Calculations on the (110) surface of Cs2ScAgF6 (Fm-3m) (12.6 Å film) with HSE yield an electron affinity of 2.69 eV.
Calculations on a free-standing 2D crystal of PtSn2VS8 (Cm, #8) (number of layers: 2) with HSE06+D3(BJ) (remark: doubtful: this k-mesh is coarse for a metal) yield an electron affinity of 6.00 eV.
With optB86b-vdW, we obtain for a (11-20) slab of Cu2MgSe2 (R-3m, #166) (3.9-Å-thick slab) an electron affinity of 3.78 eV.
With mBEEF, we obtain for the (11-20) surface of BeCdZnTe3 (P3m1) (6.4 Å film) an electron affinity of 3.71 eV.
With MS-PBEl, we obtain for a free-standing 2D crystal of NiMnS4 (C2/m, #12) (number of layers: 2) an electron affinity of 5.69 eV.
With HSE, we obtain for a (110) slab of ordered AlP0.5Sb0.5 (I-42d, #122) (10.3-Å-thick slab) an electron affinity of 4.39 eV.
With HLE17, we obtain for a Ge_{As} center (site 2 of 2) in a sheet of As2O3 (substituted fraction x = 1/8) (remark: doubtful) an electron affinity of 5.61 eV.
With BLYP+D3, we obtain for a sheet of InCl3 an electron affinity of 4.54 eV.
With r2SCAN+D4, we obtain for a free-standing 2D crystal of ordered In0.25Ga0.75Se (P2/m, #10) (number of layers: 2) an electron affinity of 3.95 eV.
With r2SCAN+D3(BJ), we obtain for a free-standing 2D crystal of ordered Hf0.25Zr0.25Ti0.5S2 (C2/m, #12) (1L nanosheet) an electron affinity of 5.69 eV.
Calculations on the (110) surface of MgC2 (P42/mnm) (8.3 Å film) with HSE yield an electron affinity of 3.19 eV.
Calculations on the (100) surface of MgLa2SiO6 (I4/m) (8.0 Å film) with optPBE-vdW yield an electron affinity of 2.59 eV.
Calculations on a (010) slab of Sr3SSe2 (Immm, #71) (9.2-Å-thick slab) with HSE yield an electron affinity of 1.73 eV.
Calculations on a (100) slab of ordered Hg0.6Zn0.4Te (C2, #5) (20.0-Å-thick slab) with GGA-PBEsol yield an electron affinity of 4.54 eV.
With HSE06+D3, we obtain for a free-standing 2D crystal of Bi2Sb4S3Te6 (Cm, #8) (number of layers: 2) an electron affinity of 4.51 eV.
Calculations on the (100) surface of GaAlSb2 (Pmn21) (13.0 Å film) with r²SCAN yield an electron affinity of 3.88 eV.
With optB86b-vdW, we obtain for a (100) slab of Al2BP2As (I-4m2, #119) (7.3-Å-thick slab) an electron affinity of 4.87 eV.
With N12, we obtain for a free-standing 2D crystal of ordered W0.5Mo0.5S1.5Se0.5 (remark: doubtful) an electron affinity of 3.94 eV.
Calculations on a V_{S}[0] center (site 1 of 2) in a sheet of SnTiHfS6 (36 atoms/cell) with HSE yield an electron affinity of 5.34 eV.
Calculations on a (100) slab of ZnHgCdS3 (P2_1, #4) (12.0-Å-thick slab) with HSE yield an electron affinity of 4.10 eV.
Calculations on a (11-20) slab of Zn4BeS5 (R3m, #160) (3.7-Å-thick slab) with r2SCAN+D3(BJ)-ATM yield an electron affinity of 2.92 eV.
With GGA-PBEsol, we obtain for a free-standing 2D crystal of CrPS3Te an electron affinity of 5.32 eV.
With GGA-PBEsol, we obtain for a (110) slab of ordered In0.5GaAl0.5O3 (C2/c, #15) (13.0-Å-thick slab) an electron affinity of 4.79 eV.
Calculations on a (110) slab of PbRa2TeO6 (Fm-3m, #225) (9.2-Å-thick slab) with HISS yield an electron affinity of 3.27 eV.
With GGA-PBEsol, we obtain for a thin (100)-oriented layer of In4RbI5 (thickness ≈ 11 Å, indexed as {310} in the underlying cubic cell, Tl substituted for the outermost In) an electron affinity of 2.69 eV.
Calculations on a (010) slab of Si3Ge2Sn (Cm, #8) (H-passivated thin film, t = 6.0 Å) with sX-LDA yield an electron affinity of 3.36 eV.
Calculations on a (010) slab of GaCd2AgSe4 (Cm, #8) (6.3-Å-thick slab) with HSE yield an electron affinity of 3.81 eV.
Calculations on a (100) slab of PdKH (Cmcm, #63) (13.6-Å-thick slab) with HSE yield an electron affinity of 2.40 eV.
With HISS, we obtain for a (001) slab of AgRbS3 (C2/c, #15) (7.0-Å-thick slab) an electron affinity of 2.03 eV.
With HISS, we obtain for a free-standing 2D crystal of AcFBrI (remark: doubtful) an electron affinity of 2.66 eV.
With GGA-PBEsol, we obtain for a (11-20) slab of KTe (P6_3/mmc, #194) (11.1-Å-thick slab) an electron affinity of 2.46 eV.
Calculations on a sheet of HfS3 with r²SCAN yield an electron affinity of 4.73 eV.